With r2SCAN on r2SCAN+rVV10 geometries, we obtain for a free-standing (101) film of 6 cation layers cut from tetragonal (P42/nmc) Hf0.5Zr0.5O2 (indexed on a 3.6 × 3.6 × 5.2 Å cell, Hf and Zr in alternate planes, bare, doped with 1 Si for Hf per 45 Å² cell, dopants in the outermost cation layer) (remark: the same calculation in r2SCAN+rVV10 missed its lab check; the doped film is only metastable) a seg. energy vs. mid-slab position (negative = favourable) of -0.289 eV per Si. Calculations on a free-standing (111) slab of polar orthorhombic (Pca21) HfO₂ with 6 cation layers (polar axis c, with 1 × (OH⁻ added on the positive face and H⁺ added on the negative face), doped with 1 Si for Hf per 45 Å² cell, dopants in the outermost cation layer at the polarization's negative face) with r2SCAN+rVV10 (remark: this method missed its lab check; includes a lasting rearrangement of the host) yield a seg. energy vs. mid-slab position (negative = favourable) of -1.348 eV per Si.